DFT results

an O vacancy with added 2 F near the interface of SiO2 on the polar faces of 4H-SiC, 5.0 Å into the amorphous SiO2 from interface 1, the Si face, (0001), of 4H-SiC against SiO2
functional: HISS
remark: one site in one model; shallow levels aren't counted
charge state stable throughout the bandgap of 4H-SiC: 0.00 e

near-interface hydrogen interstitial in Al2O3/4H-SiC(0001), a-Al2O3 on 4H-SiC(000-1), C face, interface 2, 0.4 Å into the Al2O3, neighbours 1 C at q = +1, 1 C at q = -1
functional: TASK
remark: one site in one model; shallow levels aren't counted; includes a wider rearrangement of the stack
charge state stable throughout the bandgap of 4H-SiC: -1 e